Calculated properties

[mBEEF] monoclinic Ni4Pt5(001) surface in C2/m, #12, t_film = 7.6 Å: density of states within about 0.2 eV of the Fermi energy = 0.927 states/eV per atom, degree of spin polarisation around EF = -27.19 %, maximum local spin moment = 1.092 μ_B
[DFT-LDA] Au2Ag3 in Fdd2, (100) surface, 9.7 Å film (remark: doubtful): density of states within about 0.2 eV of the Fermi energy = 0.261 states/eV per atom
[HSEsol] cubic Ni3Rh(111) surface in Pm-3m, #221, t_film = 6.2 Å: density of states within about 0.2 eV of the Fermi energy = 0.258 states/eV per atom, degree of spin polarisation around EF = -19.88 %, maximum local spin moment = 1.133 μ_B
[WC] orthorhombic AuPd5(010) surface in Cmmm, #65, t_film = 11.7 Å: density of states within about 0.2 eV of the Fermi energy = 1.760 states/eV per atom
[HSE12s] CaRuIrSi2 in I-4m2, (100) surface, 6.2 Å film: density of states within about 0.2 eV of the Fermi energy = 0.399 states/eV per atom
[r2SCAN meta-GGA] Sr2MgZn in R3m, (11-20) surface, 4.7 Å film: density of states within about 0.2 eV of the Fermi energy = 1.015 states/eV per atom
[DFT-LDA] Ag7Al3 in Pmm2, (110) surface, 4.7 Å film (remark: doubtful): density of states within about 0.2 eV of the Fermi energy = 0.307 states/eV per atom
[DFT-LDA] Hf2CuGa2 in P4/mbm, (100) surface, 9.5 Å film (remark: doubtful): density of states within about 0.2 eV of the Fermi energy = 0.665 states/eV per atom